r²SCAN+rVV10 predicts that C16H14Cl2N2O2 in P-1 has an energy separation ΔE to the next valence band of 0.15 eV.